DFT results

With GGA-PBEsol, we obtain for HfGe4O10 (C2/m, no. 12) a theoretical density of 6.54 g/cm^3 and an E_compound − E_competing phases of 69 meV per atom.

With r²SCAN, we obtain for the (210) surface of Cu2BeSiTe4 (Pc) a surface energy per unit area of 0.4 J m-2.